| Crystal | Symmetry | Case | expt. | Theory | Result |
|---|---|---|---|---|---|
| lanthanum stannate pyrochlore | - | - | - | r²SCAN | density 6.74 g/cm³; energy above competing phases -120 meV/atom; cohesive energy 5.90 eV/atom |
| Sn₂Sb₂Te₅ | P-3m1 | - | - | vdW-DF-cx | density 6.53 g/cm³; energy above competing phases 2 meV/atom |
| LaGa2 | P6/mmm | no spin | - | r²SCAN | density 6.44 g/cm³; cohesive energy 4.02 eV/atom; states at Fermi level 0.454 per eV per atom |
| Mn₃Fe₉Rh | P1 | - | - | r²SCAN | density 7.90 g/cm³; energy above competing phases 154 meV/atom; cohesive energy 4.34 eV/atom; states at Fermi level 0.67 per eV per atom |
| Au₂Sn₃ | Pnma | - | - | r2SCAN+rVV10 | density 10.37 g/cm³; energy above competing phases -7 meV/atom; cohesive energy 3.73 eV/atom; states at Fermi level 0.32 per eV per atom |
| Nb2RhGa3 | P63/mmc | - | - | r²SCAN | density 9.05 g/cm³; energy above competing phases -3 meV/atom; cohesive energy 5.00 eV/atom; states at Fermi level 0.47 per eV per atom |
| Ni5Zn2Si | I4/mmm | - | - | r²SCAN | density 8.52 g/cm³; energy above competing phases 39 meV/atom; cohesive energy 4.17 eV/atom; states at Fermi level 0.51 per eV per atom |
| NiIrCl₆ | P-31c | - | - | r2SCAN+rVV10 | density 4.50 g/cm³; energy above competing phases -27 meV/atom; cohesive energy 3.41 eV/atom |
| SrCa₂CdO₄ | Cmmm | - | - | r²SCAN | density 4.97 g/cm³; energy above competing phases 33 meV/atom; cohesive energy 4.94 eV/atom |
| KGd(CO₃)₂ | C2/c | - | - | r²SCAN | density 3.94 g/cm³; energy above competing phases -37 meV/atom; cohesive energy 6.01 eV/atom |
| Zr₅Se₂S₄ | C2/m | - | - | r²SCAN | density 5.71 g/cm³; energy above competing phases 114 meV/atom; cohesive energy 5.79 eV/atom; states at Fermi level 0.46 per eV per atom |
| MgScAlO₄ | C2/m | - | - | r2SCAN+rVV10 | density 3.57 g/cm³; energy above competing phases 37 meV/atom; cohesive energy 6.47 eV/atom |
| TiW₂Re | Immm | - | - | r²SCAN | density 16.14 g/cm³; energy above competing phases 28 meV/atom; cohesive energy 7.25 eV/atom; states at Fermi level 0.44 per eV per atom |
| IrNb15S32 | P1 | - | - | r²SCAN | density 4.35 g/cm³; energy above competing phases 42 meV/atom; cohesive energy 5.26 eV/atom; states at Fermi level 0.16 per eV per atom |
| ordered Zr₀.₇₅Ti₀.₂₅O₂ | Fmm2 | NM calculation | - | r²SCAN | density 5.62 g/cm³; cohesive energy 7.32 eV/atom |
| VCr2B4 | Immm | - | - | r²SCAN | density 5.76 g/cm³; energy above competing phases 4 meV/atom; cohesive energy 5.78 eV/atom; states at Fermi level 0.60 per eV per atom |
| La₄Ru | I4₁/amd | - | - | r²SCAN | density 6.30 g/cm³; energy above competing phases -44 meV/atom; cohesive energy 4.65 eV/atom; states at Fermi level 1.03 per eV per atom |
| CsDyW₂O₈ | Pccm | - | - | r2SCAN+rVV10 | density 6.93 g/cm³; energy above competing phases 18 meV/atom |
| Ca2Cu2Sn3 | Cmcm | - | - | r2SCAN+rVV10 | density 5.88 g/cm³; energy above competing phases 40 meV/atom; cohesive energy 3.73 eV/atom; states at Fermi level 0.36 per eV per atom |
| SrMg₂N₂ | P-3m1 | - | - | r²SCAN | density 3.80 g/cm³; energy above competing phases -30 meV/atom; cohesive energy 3.83 eV/atom |
| Nb₃Pd | Pm-3n | - | - | r²SCAN | density 9.23 g/cm³; energy above competing phases 25 meV/atom; cohesive energy 6.01 eV/atom; states at Fermi level 1.04 per eV per atom |
| ordoñezite (zinc antimonate) | - | - | density 6.75 g/cm³ (tetragonal, C4 type) | r²SCAN | density 6.58 g/cm³; energy above competing phases -117 meV/atom; cohesive energy 4.19 eV/atom |
| Ag₂HgSiSe₄ | I-4 | - | - | r²SCAN | density 6.09 g/cm³; energy above competing phases 6 meV/atom; cohesive energy 2.95 eV/atom |
| ordered In₀.₂₅Ga₁.₇₅Se₅ | Cm | - | - | rev-vdW-DF2 | density 5.12 g/cm³; energy above competing phases 24 meV/atom |
| SrRhBi₂ | Immm | - | - | r2SCAN+rVV10 | density 9.30 g/cm³; energy above competing phases 34 meV/atom; cohesive energy 3.77 eV/atom; states at Fermi level 0.49 per eV per atom |
| MoNi3 | Pmmn | - | - | r²SCAN | density 9.80 g/cm³; energy above competing phases -16 meV/atom; cohesive energy 4.93 eV/atom; states at Fermi level 0.76 per eV per atom |
| Cs₂In₇Sb | P-4m2 | - | - | r2SCAN+rVV10 | density 6.13 g/cm³; energy above competing phases 41 meV/atom; cohesive energy 2.54 eV/atom; states at Fermi level 0.42 per eV per atom |
| Ca3HgCo16O32 | P1 | - | - | r2SCAN+U | density 4.93 g/cm³ |
| Ca₇CdTi₈Te₈O₄₈ | P312 | - | - | r2SCANh | density 4.67 g/cm³; energy above competing phases 1 meV/atom |
| Ti₃ZnO | Cmcm | - | - | r²SCAN | density 5.58 g/cm³; energy above competing phases 0 meV/atom; cohesive energy 4.98 eV/atom; states at Fermi level 0.62 per eV per atom |
| CaIn₂Se₄ | Cccm | - | - | r2SCAN+rVV10 | density 5.08 g/cm³; energy above competing phases 24 meV/atom; cohesive energy 3.74 eV/atom |
| Zn₅In₂S₈ | I-4m2 | - | - | DFT-LDA | density 4.42 g/cm³; energy above competing phases 29 meV/atom |